With DFT-PBE, we obtain for Fe7Co4Si5 (Amm2) a ΔHf of -0.39 eV atom⁻¹.

Calculations on RhTeCl (C2/m) with r2SCAN+rVV10 yield a density ρ of 6.33 g/cm³, an E_hull (compound itself excluded from the hull) of -40 meV atom⁻¹ and a cohesion energy of 3.92 eV atom⁻¹.

With DFT-r2SCAN, we obtain for Mg2NiIrO6 (R3) a mean atomic volume of 10.1 Å³ per atom.

With r2SCAN+rVV10, we obtain for NaFeS2 (R-3m) a ΔHf of -0.84 eV atom⁻¹.